With DD-PBE0 on HSE06 geometries, we obtain for Nb on Zr's site next to Si on Zr's site in monoclinic ZrO2 (space group P21/c) (charge 0, spin 1/2, about C1 symmetry, nucleus: Nb with 7 O at 2.00 to 2.51 Å, part of the defect and with the most spin) (remark: transition-metal guests' couplings missed their lab check; the orbital term is left out, and may be large) an anisotropic hyperfine constant b of ⁹³Nb (A∥ = a + 2b) of 95.3 MHz.